First-principles data

r²SCAN ΔSCF on r²SCAN+rVV10 geometries run on bare Cu(110), surface Cu atom (bonded to 7 Cu, and to Si of the adsorbate; level with the adsorbate-free surface's top heavy atom; one of 2 alike) beside the adsorbed product of the step SiH2Cl2 → SiH2Cl* + Cl*, coverage 0.93 per nm² (remark: its lab check passed, but had no case like this; the product may have lower forms) finished: Cu 2p3/2 binding energy (referenced to the Fermi level, calibrated to one measured line) = 932.59 eV, Cu 2p3/2 binding energy shift relative to the substrate peak = -0.21 eV, initial-state Cu 2p3/2 chemical shift referenced to the substrate signal = -0.48 eV, final-state component of the Cu 2p3/2 CLS (referenced to the substrate line) = 0.27 eV
PBEsol ΔSCF on r²SCAN+rVV10 geometries run on bare Cu2O (111) substrate, surface Cu atom (bonded to H and O; 1.1 Å below the adsorbate-free surface's top heavy atom; one of 3 alike) beside reacted trisilylamine (split into H8NSi3 (on Cu and O) and H (on Cu)), adsorbed at a surface density of 0.81 × 10¹⁴ per cm² (remark: its lab check passed, but had no case like this; another termination may be more stable; the surface is metastable, as it has a lower form; its calibration, in a metal, may not carry over; other products may be lower; less sure for a transition metal in a compound) finished: Cu 2p3/2 binding energy (referenced to the vacuum level of the adsorbate-free surface, calibrated to one measured line) = 938.00 eV